Simulation summary

Q: What does r2SCAN on r2SCAN+rVV10 geometries give for an N atom (bonded to 2 C and W, and to Ta of the surface; one of 2 alike) of intact adsorbed W(NtBu)2(NMe2)2 on distorted, bare (100) slab of cubic TaN (adsorbed at a surface density of 0.65 × 10¹⁴ per cm²) (remark: the thin slab distorts; the surface is metastable, as it has a lower form; at best metastable, as a reacted form is lower; a bond of the surface opens)?
A: The atoms-in-molecules (AIM) charge on N in the ground state is -1.26 e, the Bader charge on core-ionised N, counting the hole's positive charge is -1.20 e and the Bader electron gain ΔN of the adsorbate in response to core ionization (overestimates the transferred charge) is 0.59.

Task: estimate the r2SCAN meta-GGA result for B-site Al complexed with a B-on-N antisite defect in h-boron nitride (at the measured lattice, charge -2, atom: N with 2 B at 1.41 Å and 1 Al at 1.77 Å, 1.8 Å from the defect).
Answer: QTAIM atomic charge of N in the ground state -2.26 e and defect-induced change in the Bader charge on nitrogen -0.04 e

Task: estimate the r2SCAN on r2SCAN+rVV10 geometries result for an N atom (bonded to 3 C, and to Hf of the surface) of intact adsorbed NMe3 on clean (-111) face of HfO2 in the monoclinic phase (adsorbed at a surface density of 0.76 × 10¹⁴ per cm²).
Answer: atoms-in-molecules (AIM) charge on N in the ground state -1.14 e, Bader charge on core-ionised N, counting the hole's positive charge -1.15 e and Bader electron gain ΔN of the adsorbate in response to core ionization (overestimates the transferred charge) 0.17

Task: estimate the r2SCAN meta-GGA result for Si on Al's site next to Y on Al's site in wurtzite AlN (P63mc) (charge -1).
Answer: Q_N (Bader, single atom at r = 1.5 Å from the defect centre) -2.28 e, Q_Al (Bader, single atom at r = 2.4 Å from the defect centre) 2.36 e, N Bader charge averaged over 2 atoms of the type with the lower signed value among 2 types 2.6 Å from the defect center -2.39 e, average Bader charge of 2 N atoms 2.6 Å from the defect center (higher-valued of 2 types at that distance) -2.29 e, Q_Al (Bader, single atom at r = 2.7 Å from the defect centre) 2.39 e and Q_Al (Bader, single atom at r = 2.8 Å from the defect centre) 2.40 e

Task: estimate the r2SCAN on r2SCAN+rVV10 geometries result for an N atom (bonded to 2 C and In; accepting an H bond from O) of intact adsorbed In(NMe2)3 on amorphous InGaZnO4 surface at a coverage of 6.9 OH per nm² (adsorbed at a surface density of 0.86 × 10¹⁴ per cm²) (remark: one small patch, and a learned potential made the glass; the surface is metastable, as it has a lower form).
Answer: atoms-in-molecules (AIM) charge on N in the ground state -1.23 e, Bader charge on core-ionised N, counting the hole's positive charge -1.17 e and Bader electron gain ΔN of the adsorbate in response to core ionization (overestimates the transferred charge) 0.21